At the transition-state theory on rev-vdW-DF2//r²SCAN+rVV10 level, MoCl5 adsorbed on a full inhibitor layer of ethanethiol (bound by EtSH → C2H5S* + ½ H2; 5.9 per nm²), less one molecule per cell, on Mo (110), bare (1.54 nm² surface unit cell, gas-phase pressure of 10 Pa) (remark: not checked against measurements; the inhibitors move aside, over an unknown barrier; with estimated vibrations) shows a log10 of the equilibrium fractional coverage by the intact molecule at 400 °C, ignoring reactions of 0.0. According to transition-state theory on ωB97M-V//r²SCAN+rVV10, Mo(CO)6 adsorbed on a full inhibitor layer of ethanol (bound by EtOH + OH* → C2H5O* + H2O; 5.4 per nm²) on non-crystalline Al2O3 with 7.2 surface OH groups per square nanometer (1.11 nm² surface unit cell, gas-phase pressure of 10 Pa) (remark: not checked against measurements; one patch of a glass that a learned potential made; the slab has a lower form; with estimated vibrations) has a log10 of the equilibrium fractional coverage by the intact molecule at 250 °C, ignoring reactions of -7.0. At the transition-state theory on optB88-vdW//r²SCAN+rVV10 level, bis(ethylcyclopentadienyl)ruthenium adsorbed on a full inhibitor layer of (dimethylamino)trimethylsilane (bound by SiMe3(NMe2) + H* → SiC3H9* + C2H7N; 0.7 per nm²) on methylated a-SiO2 (SiOCH model) with 2.8 Si-CH3 and 1.4 OH per nm² (1.45 nm² surface unit cell, gas-phase pressure of 10 Pa) (remark: not checked against measurements; one patch of a glass that a learned potential made; the slab may have a lower form; with estimated vibrations) shows a log10 of the equilibrium fractional coverage by the intact molecule at 250 °C, ignoring reactions of -5.7. At the transition-state theory on r²SCAN+rVV10 level, tetrakis(tert-butoxo)hafnium adsorbed on bare Ru(0001) (1.57 nm² cell, gas at 10 Pa) shows a log10 of the equilibrium fractional coverage by the intact molecule at 250 °C, ignoring reactions of 0.0. At the transition-state theory on r²SCAN+rVV10 level, tetrakis(dimethylamido)hafnium adsorbed on a full inhibitor layer of butylamine (bound by BuNH2 + OH* → C4H10N* + H2O; 4.2 per nm²) on non-crystalline HfO2 with 6.7 surface OH groups per square nanometer (1.19 nm² surface unit cell, gas-phase pressure of 10 Pa) (remark: not checked against measurements; one patch of a glass that a learned potential made; with estimated vibrations) shows a log10 of the equilibrium fractional coverage by the intact molecule at 250 °C, ignoring reactions of -9.0. According to transition-state theory on rev-vdW-DF2//r²SCAN+rVV10, HfCl4 adsorbed on a full inhibitor layer of diethyl disulfide (bound by Et2S2 → 2 C2H5S*; 2.7 per nm²), less one molecule per cell, on W (110), bare (1.48 nm² surface unit cell, gas-phase pressure of 10 Pa) (remark: not checked against measurements; it binds more strongly between the inhibitors; with estimated vibrations) has a log10 of the equilibrium fractional coverage by the intact molecule at 250 °C, ignoring reactions of -8.6. According to transition-state theory on r²SCAN+rVV10, bis(ethylcyclopentadienyl)ruthenium adsorbed on a full inhibitor layer of HCOOH (bound by HCOOH → CHO2* + ½ H2; 6.7 per nm²), less one molecule per cell, on Cu (111), bare (1.48 nm² surface unit cell, gas-phase pressure of 10 Pa) (remark: not checked against measurements; with estimated vibrations) has a log10 of the equilibrium fractional coverage by the intact molecule at 250 °C, ignoring reactions of -5.9. At the transition-state theory on optB88-vdW//r²SCAN+rVV10 level, MoCl5 adsorbed on a full inhibitor layer of aniline (bound by aniline + OH* → C6H6N* + H2O; 3.9 per nm²) on non-crystalline Ta2O5 with 4.7 surface OH groups per square nanometer (1.27 nm² surface unit cell, gas-phase pressure of 10 Pa) (remark: not checked against measurements; its electronic state is in doubt; one patch of a glass that a learned potential made; the adsorbed precursor is ionized, so this holds only at about one per cell; the slab has a lower form; with estimated vibrations) shows a log10 of the equilibrium fractional coverage by the intact molecule at 400 °C, ignoring reactions of -6.2. According to transition-state theory on ωB97M-V//r²SCAN+rVV10, Mo(CO)6 adsorbed on a full inhibitor layer of methanesulfonic acid (bound by MeSO3H + NH2* → CH3SO3* + NH3; 3.4 per nm²) on amorphous Si3N4 film surface with NH2 and NH site densities of 4.3 and 4.3 nm⁻², respectively (1.16 nm² surface unit cell, gas-phase pressure of 10 Pa) (remark: not checked against measurements; one patch of a glass that a learned potential made; the slab has a lower form; with estimated vibrations) has a log10 of the equilibrium fractional coverage by the intact molecule at 250 °C, ignoring reactions of -6.3. According to transition-state theory on optB88-vdW//r²SCAN+rVV10, bis(ethylcyclopentadienyl)ruthenium adsorbed on a full inhibitor layer of aniline (bound by aniline + OH* → C6H6N* + H2O; 2.7 per nm²), less one molecule per cell, on non-crystalline TiO2 with 4.1 surface OH groups per square nanometer (1.46 nm² surface unit cell, gas-phase pressure of 10 Pa) (remark: not checked against measurements; one patch of a glass that a learned potential made; with estimated vibrations) has a log10 of the equilibrium fractional coverage by the intact molecule at 250 °C, ignoring reactions of -1.7. According to transition-state theory on r²SCAN+rVV10, H2O adsorbed on a full inhibitor layer of aniline (bound by aniline + OH* → C6H6N* + H2O; 3.6 per nm²) on wurtzite CoO(0001) with 5.7 bridging OH per nm² (a model of cobalt's native oxide) (1.40 nm² cell, gas at 10 Pa) (remark: this method missed its lab check on layers' densities and losses; includes a rearrangement of the surface) has a log10 of the equilibrium fractional coverage by the intact molecule at 250 °C, ignoring reactions of -4.3. At the transition-state theory on rev-vdW-DF2//r²SCAN+rVV10 level, bis(ethylcyclopentadienyl)ruthenium adsorbed on a full inhibitor layer of butanethiol (bound by BuSH → C4H9S* + ½ H2; 5.6 per nm²), less one molecule per cell, on bare (100) face of TiN (1.78 nm² surface unit cell, gas-phase pressure of 10 Pa) (remark: not checked against measurements; the reference layer relaxed to a lower form; with estimated vibrations) shows a log10 of the equilibrium fractional coverage by the intact molecule at 250 °C, ignoring reactions of -9.8.